Calculated properties

According to r²SCAN, Pd3Ni13 (#187) (at p = 5 GPa) has a volume per atom of 11 Å³ per atom.